Task: estimate the PBEsol result for TaTiN (P3̄m1).
Answer: bulk elastic modulus 242 GPa

Task: estimate the PBEsol result for Be₂CuScTe₄ (I4̄2m).
Answer: bulk elastic modulus 54 GPa

Task: estimate the LDA result for Al₂Ga₂GeAs₂Se (C2).
Answer: calculated bandgap 0.9 eV

Task: estimate the PBEsol result for ordered ScAl₀.₂₅Ga₀.₇₅ (Cm).
Answer: lowest zone-center optical phonon frequency (negative if imaginary) 25.06 1/cm

Task: estimate the PBEsol result for Al₅NP₄ (Imm2).
Answer: ΔEf -0.6 eV/atom

Q: What does HSE06 give for MgPb3SnS5 (R3m) (-3.6% uniaxial strain along [0001])?
A: The calculated bandgap is 0.6 eV.

Q: What does vdW-DF-C09 give for InAlPSb (R3m) (-3.6% biaxial strain in the (0001) plane, other dimensions held)?
A: The calculated bandgap is 0.0 eV.

Task: estimate the PBEsol+SOC result for Au₂SbCuIn₂ (P4̄m2) (remark: doubtful: it includes the strain energy of another functional's geometry).
Answer: ΔEf 0.0 eV/atom

Task: estimate the HSE06 result for BeHgGeTe4 (I-4).
Answer: calculated bandgap 0.9 eV

Q: What does WC give for SrAg2Au2 (I4/mmm)?
A: The near-Fermi-level density of states (DOS, window half-width ≈ 0.2 eV) is 0.388 states/eV per atom.

Q: What does PBEsol give for SrCaCuGa (Amm2)?
A: The near-Fermi-level density of states (DOS, window half-width ≈ 0.2 eV) is 0.812 states/eV per atom, the avg. Fermi velocity vF is 3.932 10⁵ m/s, the G_Hill is 10.28 GPa, the Hill-averaged Young's modulus is 27.85 GPa, the orientationally averaged unscreened plasma frequency is 4.225 eV and the orientation-averaged ρλ product is 14.43 10⁻¹⁶ Ω m².

Q: What does HSE06 give for Ba2Ga3Si (Amm2)?
A: The volume per atom is 28 Å3/atom.

Task: estimate the HSE03 result for V₃FeO₆ (R3).
Answer: largest atomic spin magnetic moment 4.139 μ_B and enthalpy of mixing ΔH_mix from the R3̄c end members Fe₂O₃ and V₂O₃ -85.64 meV/atom

Task: estimate the PBEsol result for Sc₂SeP (R3̄m).
Answer: ΔEf -1.7 eV/atom

Q: What does EAM (force field) give for CoPt₅Cu₆ (P6̄2m)?
A: The G_Hill is 51.15 GPa, the Hill-averaged Young's modulus is 140.5 GPa, the highest zone-center phonon frequency of the computed cell is 252.7 1/cm, the enthalpy of mixing ΔH_mix from the P63/mmc end members CoCu and PtCu is -21.06 meV/atom, the Poisson's ratio (Voigt–Reuss–Hill average) is 0.373 and the longitudinal acoustic velocity (polycrystalline average) is 4.025 km/s.

Task: estimate the MS-B86bl result for Ti₄NbCo₅ (P4/mmm).
Answer: near-Fermi-level density of states (DOS, window half-width ≈ 0.2 eV) 0.715 states/eV per atom, spin polarization near EF 33.74 % and largest atomic spin magnetic moment 1.183 μ_B

Task: estimate the r2SCAN result for Ti₄CuGaN₂ (P6̄m2).
Answer: near-Fermi-level density of states (DOS, window half-width ≈ 0.2 eV) 0.508 states/eV per atom

Q: What does r2SCAN give for Sr₂Fe₂OS₂Cl₂ (I4/mmm)?
A: The lowest zone-center optical phonon frequency (negative if imaginary) is 60.97 1/cm.

Task: estimate the r2SCAN result for Rh₅PtAu₂Zn₄ (I4/mmm).
Answer: ρ 13.27 g/cm³, mean distance to the closest neighbouring atom 2.603 Å, unit-cell parameter a 4.203 Å, cell length c 19.35 Å, average nearest-neighbor distance around Pt (CN = 12) 2.728 Å and average nearest-neighbor distance around Rh (CN = 12) 2.765 Å

Task: estimate the LDA result for InAl₃AsSb₃ (R3m) (remark: doubtful: it includes the strain energy of another functional's geometry).
Answer: ΔEf -0.2 eV/atom

Q: What does r2SCAN give for NaFeO₆Br (P312) (remark: doubtful)?
A: The effective mass of electrons is 3.42 m0.

Task: estimate the PBEsol result for BaTiP₂O₈ (P3̄m1).
Answer: effective mass of electrons 1.11 m0

Q: What does r2SCAN give for Rb₂ThAu₂Te₄ (C2/m)?
A: The lowest zone-center optical phonon frequency (negative if imaginary) is 15.43 1/cm.

Task: estimate the PET-OMAD-S (machine-learned potential) result for Y₆Zn₄InGa (C2/m).
Answer: ΔEf -0.5 eV/atom